DFT results

formula, symmetry, case, experimental value, functional, result
AuLiTe₄, #13, -, -, MACE-MPA-0 (machine-learned potential), lowest zone-centre optic mode frequency (negative when imaginary) 37.30 1/cm
Ga₂TeSe, #160, -, -, optB88-vdW, lowest zone-centre optic mode frequency (negative when imaginary) 52.52 1/cm
InGaS₂, #164, -, -, PET-OMAD-S+D3(BJ) (machine-learned potential), lowest zone-centre optic mode frequency (negative when imaginary) 25.59 1/cm
fluorite-type nickel disilicide, -, uniaxial strain ε = -2.4% along [001], -, MACE-MPA-0 (machine-learned potential), lowest zone-centre optic mode frequency (negative when imaginary) 261.5 1/cm
CdHgBe₂S₄, #156, +1.5% axial strain along [0001] at fixed cross-section, -, PBEsol, lowest zone-centre optic mode frequency (negative when imaginary) 26.97 1/cm
ReO3-type tungsten trioxide, -, "under biaxial strain of +2% in the (110) plane, other dimensions fixed", -, PBEsol, lowest zone-centre optic mode frequency (negative when imaginary) -347.0 1/cm
anatase TiO2, I41/amd, -, "electronic permittivity = 6.25 (anatase, single crystal, from square of refractive index)", PBE, lowest zone-centre optic mode frequency (negative when imaginary) 119.1 1/cm; ε∞ (isotropic average) 6.716
Au2Cu2InAg, I4mm, -, -, MACE-MPA-0 (machine-learned potential), lowest zone-centre optic mode frequency (negative when imaginary) 43.52 1/cm
HfSiC₂, #156, -, -, PET-OMat-S (machine-learned potential), lowest zone-centre optic mode frequency (negative when imaginary) 13.63 1/cm
Ba₂SrZr₃O₉, #123, -, -, rigid-ion Morse (force field), lowest zone-centre optic mode frequency (negative when imaginary) 69.80 1/cm
Sc₄YN₅, #12, -, -, SevenNet-l3i5+D3(BJ) (machine-learned potential), lowest zone-centre optic mode frequency (negative when imaginary) 175.6 1/cm
MnCuTe₂, #164, -, -, PET-OMat-S (machine-learned potential), lowest zone-centre optic mode frequency (negative when imaginary) 69.52 1/cm